PBEsol run on cubic Cu in Fm3̄m, Al solute atom at the (111) surface, stepped (557) surface, unreconstructed, close-packed {100}-faceted steps, 12.4 Å terraces, atomic Al adsorbed at hcp terrace sites 7.6 Å apart parallel to the step (remark: converged only to about 0.04 eV) finished: work function change relative to the clean surface = -0.25 eV
PBEsol run on hexagonal Ru in P6₃/mmc, Au solute atom at the (0001) surface, unreconstructed vicinal (011̄9) surface with alternating A and B steps, mean terrace width 10.5 Å, Au substituting for an edge Ru atom of the close-packed B step (triangular microfacet), one Au per 8.1 Å of step length (remark: converged only to about 0.04 eV) finished: work function change relative to the clean surface = 0.06 eV
PBEsol run on cubic Mo in Im3̄m, In solute atom at the (110) surface, unreconstructed vicinal (5 4 1̄) surface, steps along [11̄1], terrace width 11.5 Å, one In per 8.1 Å of step length, In adatom attached to the step (remark: converged only to about 0.04 eV) finished: work function change relative to the clean surface = 0.02 eV
PBEsol run on cubic Ni in Fm3̄m, Ag solute atom at the (111) surface, stepped (557) surface, unreconstructed, close-packed {100}-faceted steps, 12.0 Å terraces, atomic Ag adsorbed at fcc terrace sites 7.3 Å apart parallel to the step (remark: converged only to about 0.04 eV) finished: work function change relative to the clean surface = -0.49 eV